amorphous InGaZnO4 of low density (4.75 g/cm³), O atom (bonded to 1 In, 1 Ga and 1 Zn; 3.30 Å from the defect) at interstitial H (charge -1; as a hydroxyl; nearest metals Ga at 2.4 Å, Zn at 2.6 Å, In at 2.6 Å, Ga at 3.0 Å and Ga at 3.1 Å) by r²SCAN (remark: such values missed their lab check; a learned potential made the glass; metals trap two of the electrons, and in HSE06 such forms are almost never as stable as charge +1; includes a lasting rearrangement of the glass) => C_Q(¹⁷O) 3.51 MHz, asymmetry η$_Q$ of the quadrupole coupling tensor 0.73